Simulation summary

| formula | symmetry | method | remark | energy of formation [eV per atom] | experimental value |
|---|---|---|---|---|---|
| CdNbPt2 | P4/mmm | SevenNet-0 (machine-learned potential) | - | -0.48 | - |
| Mg-Zn compound Mg5Zn | #187 | DFT (LDA) | - | 0.03 | - |
| PdSi | P213 | DFT (LDA) | - | -0.44 | PdSi (Pnma): formation enthalpy = -57.8 kJ/mol |
| LaZnInGa2 | Imm2 | BLYP | - | -0.39 | - |
| Ga4AsBi3 | #121 | DFT (LDA) | doubtful: it includes the strain energy of another functional's geometry | -0.03 | - |
| La2Ag2O5 | C2/m | DFT-r2SCAN | - | -2.11 | - |
| BaZnCu2P2 (barium zinc copper phosphide) | #164 | AM05 | doubtful: it includes the strain energy of another functional's geometry | -0.44 | - |
| Sc-Pd-Zn compound Sc3Pd2Zn | #123 | DFT-r2SCAN | - | -0.77 | - |
| CdHgZnTe3 (cadmium mercury zinc telluride) | #156 | DFT-r2SCAN | - | -0.42 | - |
| InGa5AlP7 (indium gallium aluminum phosphide) | #160 | PET-OMat-S (machine-learned potential) | - | -0.41 | - |
| PbMgBiH (lead magnesium bismuth hydride) | #129 | DFT-HSE06 | - | 0.07 | - |
| Ti-Ta-Zn compound Ti3Ta2Zn | #65 | SG4 | doubtful: it includes the strain energy of another functional's geometry | 0.01 | - |
| SrRhCoP2 | I-4m2 | DFT-HSE06 | - | -0.84 | - |
| La-Pd-In compound LaPdIn2 | #225 | DFT-HSE06 | doubtful: it includes the strain energy of another functional's geometry | -0.59 | - |
| Sr4Br3Cl5 | #6 | DFT (LDA) | - | -2.78 | - |
| ZnY2ScN | P4/mmm | vdW-DF2 | - | -0.90 | - |